crystal  space group  expt.  functional  remark  bulk modulus [GPa]
PdMnS₂  Pmm2  -  PET-OMat-S (machine-learned potential)  not the ground state  54
CdTaO₃  Pm3̄m  -  DFT-PBE  -  196
NaCl-type InTe  -  bulk modulus 69.7 GPa (6-coordinate)  DFT-r2SCAN  -  46
BaAl₂  Fd3̄m  -  vdW-DF-cx  -  46